TiN(100) slab, initially bare, with O surface coverage of 16.8 atoms per square nanometre, reaction O(g) → O(surface), periodic surface cell, 0.71 nm² in area by r2SCAN+rVV10 (remark: not checked against measurements; a rebuilt layer, which a real surface needn't reach; the slab may be too thin) → mean reaction energy (from zero up to this coverage) -6.12 eV
initially clean Cu(111) after adsorption of 18.2 N atoms per nm², reaction 1/2 N2(g) → N(surface), periodic surface cell, 0.66 nm² in area by rev-vdW-DF2//r2SCAN+rVV10 (remark: r2SCAN+rVV10 missed its lab check; a rebuilt layer, which a real surface needn't reach) → mean reaction energy (from zero up to this coverage) 1.17 eV, mean reaction energy (from 13.7 per nm² up to this coverage) 1.35 eV
hydroxylated anatase TiO2 (001) surface, terminal OH density 4.7 nm⁻², following replacement of 1.6 OH nm⁻² by F, reaction OH(surface) + 1/2 F2(g) → F(surface) + 1/2 O2(g) + 1/2 H2(g), periodic surface cell, 1.28 nm² in area by HSE06//r2SCAN+rVV10 (remark: not checked against measurements; a rebuilt layer, which a real surface needn't reach) → mean reaction energy (from zero up to this coverage) -0.76 eV
4H-SiC(0001), with one H on each top Si atom, after adsorbing 2.0 O per nm², reaction O(g) → O(surface), periodic surface cell, 0.98 nm² in area by r2SCAN+rVV10 (remark: this method missed its lab check on metals; a rebuilt layer, which a real surface needn't reach; on the hexagonally stacked one of this polytype's two terraces) → mean reaction energy (from zero up to this coverage) -6.38 eV
initially clean monoclinic HfO2(-111) with 5.3 O atoms per nm² replaced by S, reaction O(surface) + H2S(g) → S(surface) + H2O(g), periodic surface cell, 1.31 nm² in area by r2SCAN+rVV10 (remark: not checked against measurements) → mean reaction energy (from zero up to this coverage) 0.14 eV, mean reaction energy (from 3.1 per nm² up to this coverage) 0.53 eV
initially clean Pt(111) after adsorption of 3.7 Br atoms per nm², reaction Br(g) → Br(surface), periodic surface cell, 0.80 nm² in area by r2SCAN+rVV10 (remark: this method missed its lab check; r2SCAN+rVV10's magnetism here may be an artefact) → mean reaction energy (from zero up to this coverage) -2.85 eV
initially bare Al(110), after adsorbing 2.2 O per nm², reaction 1/2 O2(g) → O(surface), 0.90 nm² cell by r2SCAN+rVV10 (remark: this method missed its lab check) → mean reaction energy (from zero up to this coverage) -4.36 eV, mean reaction energy (from 1.1 per nm² up to this coverage) -4.46 eV
surface-fluorinated α-Al2O3(0001) having 15.3 bridge-bonded F/nm² and then taking up 5.8 HF/nm², reaction HF(g) → HF(surface, split or whole), periodic surface cell, 1.37 nm² in area by RPBE//r2SCAN+rVV10 (remark: not checked against measurements; a rebuilt layer, which a real surface needn't reach) → mean reaction energy (from zero up to this coverage) -0.42 eV, mean reaction energy (from 4.4 per nm² up to this coverage) -0.61 eV